Computed values

Ag1 Co3 Cu3 (I4mm, #107), Mn substitutional on Cu (Mn_Cu) (next to 4 Co and 8 Cu), 1 in 15
functional: r²SCAN+rVV10
D(E) averaged from about 0.4 eV below to about 0.4 eV above EF: 0.533 states/eV per atom
spin polarization around the Fermi energy: -51.39 %
total spin moment per cell: 31.52 μ_B
maximum local spin moment: 3.771 μ_B

Bi2 Ge3 S6 (Cm, #8), As substitutional on S (As_S) (site 3 of 6), 1 in 18
functional: GAM
D(E) averaged from about 0.4 eV below to about 0.4 eV above EF: 0.167 states/eV per atom

As3 Hf1 La1 Zn1 (P2₁/m, #11)
functional: r2SCAN
D(E) averaged from about 0.4 eV below to about 0.4 eV above EF: 0.112 states/eV per atom

C4 N1 Zr5 (C2/m, #12), Ge substitutional on C (Ge_C) (site 2 of 2), 1 in 12
functional: HSE06
D(E) averaged from about 0.4 eV below to about 0.4 eV above EF: 0.149 states/eV per atom

Ag5 Au3 In4 (P3m1, #156), neutral antisite In on the Ag sublattice (In_Ag) (next to 12 Ag), 48-atom cell
functional: r²SCAN+SOC
D(E) averaged from about 0.4 eV below to about 0.4 eV above EF: 0.307 states/eV per atom

Au4 In1 Si1 (P1̄, #2), neutral missing Au atom (V_Au) (site 3 of 4), 36-atom cell
functional: r2SCAN
D(E) averaged from about 0.4 eV below to about 0.4 eV above EF: 0.299 states/eV per atom

La4 O4 Sb3 (C2, #5), neutral missing La atom (V_La) (site 3 of 3), 33-atom cell
functional: r2SCAN
D(E) averaged from about 0.4 eV below to about 0.4 eV above EF: 0.231 states/eV per atom

Ge1 S3 Se3 Y8 (R3̄m, #166), neutral missing Y atom (V_Y) (5-fold site), 30-atom cell
functional: HSE06
D(E) averaged from about 0.4 eV below to about 0.4 eV above EF: 0.339 states/eV per atom

Au4 Ir3 La8 Pd1 (R3̄m, #166)
functional: MS-B86bl
D(E) averaged from about 0.4 eV below to about 0.4 eV above EF: 0.564 states/eV per atom

Cu1 N9 Ta8 (R3m, #160), middle pair
functional: PBEsol
D(E) averaged from about 0.4 eV below to about 0.4 eV above EF: 0.269 states/eV per atom
defect pairing energy (negative when pairing is favourable): 0.388 eV

C2 In1 Nb4 Se1 (P6̄m2, #187)
functional: mBEEF
D(E) averaged from about 0.4 eV below to about 0.4 eV above EF: 0.422 states/eV per atom

Bi3 Cr1 Pd12 (P4/mmm, #123)
functional: r²SCAN+rVV10
D(E) averaged from about 0.4 eV below to about 0.4 eV above EF: 0.577 states/eV per atom
spin polarization around the Fermi energy: 29.11 %
maximum local spin moment: 3.670 μ_B